| compound | symmetry | system | theory | N(E) within ~0.2 eV of EF [states/eV per atom] | strain energy [meV atom⁻¹] | direction-averaged in-plane stress σip (positive for tension) [GPa] |
|---|---|---|---|---|---|---|
| TiTaNiCu₂ | P4/nmm | (110) biaxial strain, ε∥ = -3.6%, ε⊥ = 0 | r²SCAN | 0.451 | 55.45 | -19.34 |